DFT results

| formula | symmetry | functional | remark | alloy formation enthalpy from the Pmc21 parent compounds CdZnSnO₄ and MgZnSnO₄ [meV per atom] |
|---|---|---|---|---|
| ordered Mg₀.₅Cd₀.₅ZnSnO₄ | Pm, no. 6 | HSEsol | doubtful: it includes the strain energy of another functional's geometry | 3.678 |